{"compound": "reaction AlCpCl2* → AlCl2* + (Cp)* on Al-terminated NiAl(100)", "method": "r²SCAN+rVV10//rev-vdW-DF2", "remark": "this method puts whole depositions too far uphill; an adsorbate's ring lies on the surface, and has nearly left its metal", "ΔE_rxn (species adsorbed separately) [eV]": -0.50}
{"compound": "a-Sn-Zn-O (Sn:Zn = 1:2) containing an H_i defect", "system": "S3 (154-atom structural model)", "method": "HSE06 (relaxed in HSE06) + transition-state theory with r²SCAN prefactors", "remark": "a learned potential made the glass; the activation energy is too high, to judge by measurements on In-Ga-Zn oxides", "log D (base 10, D in cm²/s) for the +1 charge state at 100 °C": -17.3, "log D (base 10, D in cm²/s) for the +1 charge state at 200 °C": -13.9, "log D (base 10, D in cm²/s) for the +1 charge state at 300 °C": -11.8, "log D (base 10, D in cm²/s) for the +1 charge state at 400 °C": -10.2}
{"compound": "clean Ru(0001) surface", "system": "surface Ru atom (bonded to 9 Ru, and to C of the adsorbate; level with the adsorbate-free surface's top heavy atom; one of 2 alike) beside intact adsorbed CoCp2, adsorbate coverage of 0.99 per nm²", "method": "RPBE ΔSCF on r²SCAN+rVV10 geometries", "remark": "its lab check passed, but had no case like this; may be in another magnetic state", "Ru 3d5/2 core-level binding energy relative to EF (calibrated against one experimental peak) [eV]": 279.55, "Ru 3d5/2 core-level shift with respect to the substrate line [eV]": -0.44}
{"compound": "regular Si-Si bond site in the near-interface region of SiO2 on (001)-oriented Si0.75Ge0.25 pseudomorphically strained to Si", "system": "1.5 Å into the Si0.75Ge0.25 from interface 1, total charge 0, reaction: Si-Si + H2O → Si-OH + H-Si", "method": "r²SCAN+rVV10", "remark": "one path at one site in one model; not checked against measurements", "energy change from the isolated neutral site and gaseous H2O to the initial state [eV]": -0.41, "energy of the final state with respect to the neutral site plus free H2O [eV]": -0.45}
{"compound": "α-Al2O3", "space_group": "R-3c, No. 167", "system": "As-for-Al substitution, total magnetic moment 0 μB for q = 0 and 1 μB for q = -1", "method": "DFT-r2SCAN", "remark": "other motions may carry the capture; such barriers missed their lab check, and real ones can be far lower", "Marcus barrier for hole capture in charge state -1 [eV]": 1.08}
{"compound": "H-terminated Ge(100)-(2×1) (one H per dimer atom)", "system": "etch step (*Ge)2Ge(OH)2 + H2O(g) + H2O(g) → (*Ge)Ge(OH)3 + *GeH + H2O(g) (H2O breaking the Ge-Ge back bond, with a second H2O as the proton's relay; once the site has reacted with 1 H2O), cell area 1.28 nm²", "method": "HSE06-D3(BJ)//r²SCAN+rVV10 with a ωB97M-V cluster correction", "remark": "not checked against measurements", "total adsorption energy of the two co-adsorbed reactants (negative for exothermic adsorption) [eV]": -0.99, "ΣE(isolated products) − ΣE(isolated reactants) [eV]": 0.15, "final-state energy relative to the separated reactants (products still adsorbed) [eV]": -0.12, "desorption energy of the gas-phase product [eV]": 0.27}
{"compound": "SiO2(101) (α-cristobalite, single SiOH: 4.9 nm⁻²)", "system": "N atom (in C7H14HfN3; bonded to 2 C and Hf; accepting an H bond from O) of the adsorbed product of the step O-Hf(C5H5)(NMe2)2* + N2H4 → O-Hf(C5H5)(NMe2)(NHNH2)* + HNMe2 (earlier: HfCp(NMe2)3 binds at O-H and loses NMe2 as HNMe2), adsorbate coverage of 0.61 per nm²", "method": "HSE06 ΔSCF on r²SCAN+rVV10 geometries", "remark": "not checked against measurements; the product may have lower forms", "core-level N 1s binding-energy shift relative to N bonded to 2 C and Hf in gaseous HfCp(NMe2)3, a mean over 3 such atoms [eV]": 0.72}
{"compound": "Al(CH3)3* dissociation into Al(CH3)2* and CH3* on Cl-precovered Rh(211) (5.6 Cl/nm²)", "system": "supercell area of 1.07 nm²", "method": "r²SCAN+rVV10//rev-vdW-DF2", "remark": "the same calculation in rev-vdW-DF2 missed its lab check on clean surfaces' barriers; the saddle has no imaginary mode on a rigid slab; the layer rearranges into a higher form than its reference, and a lower one may exist; the slab's lower magnetic state isn't used", "ETS relative to the gas-phase reactant [eV]": -2.24}
{"compound": "surface reaction AlH(CH3)* → AlH* + CH3* over Al-terminated D0_23-ZrAl3(110)", "method": "rev-vdW-DF2", "remark": "this method puts whole depositions too far uphill", "ΔE_rxn (species adsorbed separately) [eV]": 0.40}
{"compound": "ordered Hf0.5Zr0.5O2", "space_group": "Cmmm, No. 65", "system": "Cu-for-Hf substitution", "method": "DD-RSH-CAM", "remark": "not converged with the cell's size; less sure for a partly filled d or f shell; this method missed its lab check", "(-2/0) defect level above the top of the valence band [eV]": 1.61, "(-2/0) defect level below the bottom of the conduction band [eV]": 4.91}
{"compound": "GaN", "system": "complex formed by a Ca-for-Ga substitution and a Cd-for-Ga substitution, charge +1, spin 3/2, about C1 symmetry, nucleus: Ga with 4 N at 1.91 to 1.94 Å, 5.45 Å from the atom with the most spin", "method": "PBEsol on HSE06 geometries", "remark": "a state with opposed spins is lower; the ground state is unsure; the isotropic part lacks core polarization", "⁶⁹Ga isotropic hyperfine coupling [MHz]": -26.8, "anisotropic part (A∥ − a_iso)/2 of the ⁶⁹Ga hyperfine interaction [MHz]": -0.36}
{"compound": "baddeleyite-type HfO2", "system": "complex formed by a Ti-for-Hf substitution and a N interstitial defect, total magnetic moment 1 μB for q = +2 and 0 μB for q = +1", "method": "DFT-HSE06", "mass-weighted lattice relaxation ΔQ between the +2 and +1 charge states [amu^½ Å]": 3.39, "maximum displacement of any atom between the q = +2 and q = +1 geometries [Å]": 0.51}